Computed values

Compound, Space group, Method, Remark, Volume [A^3/atom]
MoSSe, "Pmmn, No. 59", r2SCAN+D3(BJ)-ATM, -, 19.5
MnRe5Cd2Ge4, Cmmm, HISS, not the ground state, 17.8
GaAl₅P₄As₂, "Cm, No. 8", MACE-MPA-0 (machine-learned potential), -, 21.5
MgAg2In, Fm-3m, PBEsol, -, 18.3
GdBaO₂, "R3̄m, No. 166", r2SCAN, -, 17.3
TiPd5Cu2, I4/mmm, r2SCAN, -, 14.0
La2Rh2Pd, P4/mbm, r2SCAN, -, 21.7
Lu₂MgGe₂, "P4/mbm, No. 127", PBEsol, -, 20.4
ordered K₀.₇₅Rb₀.₂₅Cl₂F, "I4/mmm, No. 139", PBEsol, -, 24.6
Sn₂GaAs, "I4̄2d, No. 122", r2SCAN+SOC, -, 29.1
AlVTa₂Nb₂, "C2/m, No. 12", PBEsol, -, 16.8
ordered In₀.₆Ga₀.₄Te, "I4/mmm, No. 139", PET-OMAD-S (machine-learned potential), -, 27.3
PtSi₂, "Pnnm, No. 58", r2SCAN+SOC, -, 16.0
Cu₅Pt₄Co, "P1̄, No. 2", EAM (force field), -, 12.4
CdSiSb2, I-42d, HSE06, -, 30.2
lithium tetraselenophosphate, "Pmn2₁, No. 31", PET-OMat-S (machine-learned potential), -, 23.7